Computed values

compound & case & theory & remark & result \\
\hline
solid Ni(C12H28NP2Te)2 (C12H28NP2Te has SMILES CC(C)P(N=P([Te-])(C(C)C)C(C)C)C(C)C) & molecular crystal, space group P-1, 1 formula unit per primitive cell & r2SCAN+rVV10//rev-vdW-DF2 & the same calculation in rev-vdW-DF2 missed its lab check on differences between like compounds; melting and decomposition are ignored & base-10 logarithm of the vapor pressure in Pa at 25 °C -14.4; base-10 logarithm of the vapor pressure in Pa at 225 °C -0.3; base-10 logarithm of the vapor pressure in Pa at 275 °C 1.6; base-10 logarithm of the vapor pressure in Pa at 325 °C 3.2; T_sub at a vapor pressure of 1 Torr 564 K \\
Co(acac)3(s) & 4 formula units per primitive cell of the P21/c molecular crystal & r2SCAN+rVV10//rev-vdW-DF2 & the same calculation in rev-vdW-DF2 missed its lab check on differences between like compounds; melting and decomposition are ignored & base-10 logarithm of the vapor pressure in Pa at 25 °C -6.4; base-10 logarithm of the vapor pressure in Pa at 100 °C -1.3; base-10 logarithm of the vapor pressure in Pa at 150 °C 1.1; base-10 logarithm of the vapor pressure in Pa at 200 °C 3.0; T_sub at a vapor pressure of 1 Torr 449 K \\
solid Pb(acac)2 & molecular crystal, space group P21/c, 4 formula units per primitive cell & r2SCAN+rVV10//rev-vdW-DF2 & the same calculation in rev-vdW-DF2 missed its lab check on differences between like compounds; melting and decomposition are ignored & base-10 logarithm of the vapor pressure in Pa at 25 °C -5.5; base-10 logarithm of the vapor pressure in Pa at 100 °C -0.9; base-10 logarithm of the vapor pressure in Pa at 150 °C 1.2; base-10 logarithm of the vapor pressure in Pa at 200 °C 2.9; T_sub at a vapor pressure of 1 Torr 450 K \\
solid Cu(C9H15N2)2 (C9H15N2 has SMILES CCN=C(C)C=C1CCC[N-]1) & 2 formula units per primitive cell of the C2/c molecular crystal & PBE0-D4//rev-vdW-DF2 & the same calculation in rev-vdW-DF2 missed its lab check on differences between like compounds; melting and decomposition are ignored; this method overstates metal-organics' vapor pressures, on average over tenfold & base-10 logarithm of the vapor pressure in Pa at 25 °C -2.2; base-10 logarithm of the vapor pressure in Pa at 125 °C 3.0; base-10 logarithm of the vapor pressure in Pa at 175 °C 4.7; base-10 logarithm of the vapor pressure in Pa at 225 °C 6.0; T_sub at a vapor pressure of 1 Torr 377 K \\
solid-state Ga(CH5N)H3 whose CH5N unit is written CN in SMILES & 4 formula units per primitive cell of the C2/c molecular crystal & r2SCAN-D4//rev-vdW-DF2 & the same calculation in rev-vdW-DF2 missed its lab check on differences between like compounds; melting and decomposition are ignored; this method overstates metal-organics' vapor pressures, on average over tenfold & base-10 logarithm of the vapor pressure in Pa at 0 °C 0.4; base-10 logarithm of the vapor pressure in Pa at 25 °C 1.6; base-10 logarithm of the vapor pressure in Pa at 50 °C 2.6; base-10 logarithm of the vapor pressure in Pa at 100 °C 4.2; T_sub at a vapor pressure of 1 Torr 312 K \\
crystalline Fe(C5H5)2 & 2 formula units per primitive cell of the P21/c molecular crystal & r2SCAN-D4//rev-vdW-DF2 & the same calculation in rev-vdW-DF2 missed its lab check on differences between like compounds; melting and decomposition are ignored; this method overstates metal-organics' vapor pressures, on average over tenfold & base-10 logarithm of the vapor pressure in Pa at 0 °C 1.5; base-10 logarithm of the vapor pressure in Pa at 25 °C 2.5; base-10 logarithm of the vapor pressure in Pa at 50 °C 3.4; base-10 logarithm of the vapor pressure in Pa at 100 °C 4.8; T_sub at a vapor pressure of 1 Torr 289 K \\
solid Ti(C7H13BN)Cl3 & molecular crystal, space group P21, 2 formula units per primitive cell & rev-vdW-DF2 & this method missed its lab check on differences between like compounds; melting and decomposition are ignored; this method overstates metal-organics' vapor pressures, on average over tenfold; this functional's sublimation energies depend on the pseudopotentials & base-10 logarithm of the vapor pressure in Pa at 25 °C -1.1; base-10 logarithm of the vapor pressure in Pa at 50 °C 0.2; base-10 logarithm of the vapor pressure in Pa at 100 °C 2.3; base-10 logarithm of the vapor pressure in Pa at 150 °C 3.9; T_sub at a vapor pressure of 1 Torr 368 K \\
Pd(acac)2(s) & 2 formula units per primitive cell of the P21/c molecular crystal & PBE0-D4//rev-vdW-DF2 & the same calculation in rev-vdW-DF2 missed its lab check on differences between like compounds; melting and decomposition are ignored; this method overstates metal-organics' vapor pressures, on average over tenfold & base-10 logarithm of the vapor pressure in Pa at 25 °C -2.7; base-10 logarithm of the vapor pressure in Pa at 100 °C 1.3; base-10 logarithm of the vapor pressure in Pa at 150 °C 3.2; base-10 logarithm of the vapor pressure in Pa at 200 °C 4.6; T_sub at a vapor pressure of 1 Torr 393 K \\